Calculated properties

compound  space group  system  method  result
NiTi  P21/m  +2% uniaxial strain along [100], other dimensions held  PET-OMAD-S (machine-learned potential)  lowest optical phonon frequency at Γ (imaginary shown as negative) 122.1 cm⁻¹
Ti2Te  No. 139  -  r2SCAN  density of states within about 0.2 eV of the Fermi energy 0.685 states/eV per atom; average Fermi velocity 4.105 10⁵ m/s; Drude plasma energy ħω_p averaged over directions 4.306 eV; free-carrier plasma energy in the ab plane 4.049 eV; Drude plasma energy ħω_p along the c axis 4.778 eV; direction-averaged resistivity scaling figure of merit (ρ0λ) 12.02 10⁻¹⁶ Ω m²
Cu2In  No. 63  ε_biax = +1.5% in the (001) plane, all other strains zero  HSE06  calculated energy gap 0.00 eV
Ca4Zn  No. 139  -  AM05  calculated energy gap 0.00 eV
YZrO2  No. 123  -  PBEsol  direction-averaged resistivity scaling figure of merit (ρ0λ) 7.469 10⁻¹⁶ Ω m²; basal-plane resistivity scaling figure of merit (ρ0λ) 7.170 10⁻¹⁶ Ω m²; ρ × λ parallel to the c axis 8.152 10⁻¹⁶ Ω m²; Poisson's ratio (Voigt–Reuss–Hill average) 0.356
SrZnInAl2  No. 44  -  PBEsol  isotropic aggregate VP 4.787 km/s; S-wave velocity of the polycrystalline material 2.916 km/s; ΘD (elastic) 342.2 K
Ga2B2P3Sb  R3m  -  PBEsol  lowest optical phonon frequency at Γ (imaginary shown as negative) 66.79 cm⁻¹; isotropic average of the lattice thermal conductivity tensor at 300 K 30.71 W/(m·K); κph(300 K) perpendicular to the c axis 36.20 W/(m·K); directionally averaged lattice thermal conductivity at 300 K without isotope scattering 32.13 W/(m·K)
MgCdSn2O6  No. 146  -  HSE06  calculated direct band gap 3.288 eV